## PuRe2SiC (Cmcm)
r²SCAN results
⟨q_Bader⟩(Pu): 1.57 e
⟨q_Bader⟩(Re): -0.04 e
⟨q_Bader⟩(Si): -0.10 e
⟨q_Bader⟩(C): -1.38 e

## BaInVF6 (P3m1)
r²SCAN+U results
nearest-neighbour V–F distance: 1.94 Å
nearest-neighbour In–F distance: 2.74 Å
nearest-neighbour Ba–F distance: 2.76 Å

## Ga3Ni5Sn2 (#63)
r²SCAN results
plasma frequency: 4.50 eV
r.m.s. Fermi speed: 5.31 ×10⁵ m/s
product of electrical resistivity ρ and carrier mean free path λ: 13.6 ×10⁻¹⁶ Ω m²
smallest intraband plasma frequency: 3.72 eV
highest plasma frequency ω_p in any direction: 5.76 eV
resistivity scaling figure of merit ρλ for the best axis: 9.07 ×10⁻¹⁶ Ω m²

## Cs2F7RbSn2 (#12)
r²SCAN results
hole mass along the b-axis: 1.6 mₑ
effective hole mass along a direction 23° from the a axis: 1.9 mₑ
m*_h (2° off [101]): 3.3 mₑ

## Ca4InRh (#15)
r²SCAN results
width of the hyperbolic frequency range: 0.00 eV
interband ε_2 averaged over 800–2500 nm: 39

## Fr2NaCmBr6 (#225)
r²SCAN+rVV10 results
N_v at 300 K: 1.9e+20 cm^-3
energy separation to the next valence band of the same spin: 0.00 eV
E_VBM − E_VBM(opposite spin): 0.19 eV

## K2Zn(NH2)4 (P21/c)
r²SCAN + spin-orbit coupling results
energy separation of the spin-split valence bands: 0.00 meV
valence-band spin-splitting constant: 0.00 eV Å
conduction-band spin splitting: 0.00 meV
spin-splitting parameter α of the conduction band: 0.00 eV Å

## MoNi8Ir2 (P-1)
r²SCAN results
site-resolved magnetic moment (Mo): -0.06 μB
site-resolved magnetic moment (Ir): 0.39 μB

## Hf3FeZn2 (Cmmm)
r²SCAN results
magnetization M: 0.04 μB per atom

## Ag3ClF5 (C2/m)
r²SCAN results
nearest-neighbour Ag–F distance: 2.02 Å
nearest-neighbour Ag–Cl distance: 2.39 Å

## GeSn4Te5 (#79)
r²SCAN + spin-orbit coupling results
band gap E_g including spin-orbit coupling (r2SCAN): 0.25 eV

## O12RuY6 (#148)
r²SCAN results
stiffness matrix element C11: 233 GPa
stiffness matrix element C12: 130 GPa
stiffness matrix element C13: 98.3 GPa
stiffness matrix element C33: 258 GPa
stiffness matrix element C44: 72.9 GPa
stiffness matrix element C14: -10.4 GPa

## CuPd3Zr8 (#123)
r²SCAN results
zirconium 4d occupation number per atom: 3.1
occupied Zr 4d band center relative to the Fermi level: -1.66 eV
palladium 4d occupation number per atom: 9.2
occupied Pd 4d band center relative to the Fermi level: -3.81 eV
copper 3d occupation number per atom: 9.7
occupied Cu 3d band center relative to the Fermi level: -3.28 eV

## RuTaV (#129)
r²SCAN results
Ta 5d contribution to N(E_F) in states per eV per Ta atom: 0.28
V 3d contribution to N(E_F) in states per eV per V atom: 0.90
Ru 4d contribution to N(E_F) in states per eV per Ru atom: 0.35

## Cl6Ga2I2Mn (#12)
r²SCAN+U+rVV10 results
electric field gradient (EFG) V_zz at manganese nuclei: -1.49 ×10²¹ V/m²
asymmetry parameter η of the Mn EFG tensor: 0.60
absolute value of eQV_zz/h at the manganese nucleus: 11.9 MHz
highest-frequency Mn NQR line: 3.36 MHz
electric field gradient (EFG) V_zz at gallium nuclei: -4.87 ×10²¹ V/m²
asymmetry parameter η of the Ga EFG tensor: 0.44

## AgScSe2 (#19)
r²SCAN results
calculated VBM–CBM gap: 1.08 eV

## C2PS3Y6 (#12)
r²SCAN results
ΔH_f: -1.74 eV atom⁻¹

## Sc2CuZn (P4/mmm)
r²SCAN results
volume-normalised absorption cross-section of a small spherical particle in water over 400–700 nm: 21 μm²/μm³
volume-normalised absorption cross-section of a small spherical particle in water over 700–1350 nm: 10 μm²/μm³

## Al7Ca (#225)
r²SCAN results
lightness in the CIE L*a*b* color space: 93
CIELAB a*: 0.00
CIELAB yellow-blue coordinate b*: -1
C* (CIELAB color): 1

## TiRhAuZn (P4mm)
r²SCAN results
nearest-neighbour Ti–Rh distance: 2.61 Å
nearest-neighbour Rh–Zn distance: 2.65 Å
nearest-neighbour Au–Zn distance: 2.75 Å

## O14PtSi2Sr8 (#5)
HSE06 results
calculated VBM–CBM gap: 4.04 eV

## LaNaO12Sr2Ti4 (#111)
r²SCAN shifted to the HSE06 gap results
index of refraction at 589 nm for light polarized perpendicular to the c-axis: 2.33
RI at 589 nm (along c): 2.34

## CoIr2Rh (#119)
r²SCAN results
largest sphere-integrated spin magnetisation: 2.06 μB

## BaBrCuO2 (#63)
r²SCAN results
electron effective mass along c: 1.0 mₑ
electron effective mass along a: 2.6 mₑ